DFT results

| Formula | Symmetry | Case | Theory | Remark | Axial hyperfine parameter b of ⁹¹Zr (defined by A∥ = a + 2b) [MHz] |
|---|---|---|---|---|---|
| monoclinic ZrO2 | P21/c | Ca on Zr's site, charge -1, spin 1/2, about C1 symmetry, nucleus: Zr with 7 O at 2.04 to 2.24 Å, 2.12 Å from the atom with the most spin | PBEsol on HSE06 geometries | this charge is never the stable one; the isotropic part lacks core polarization | 0.34 |